formula & symmetry & theory & lattice parameter a [angstrom] & lattice constant b [angstrom] & unit-cell edge length c [angstrom] & mass density [g cm⁻³] & average nearest-neighbor distance [angstrom] & conventional unit cell angle β [degrees] \\
\hline
HfSnGe4Si2O16 & Cm, #8 & r2SCAN meta-GGA & 8.889 & 5.819 & 9.963 & 6.450 & 1.862 & 116.0 \\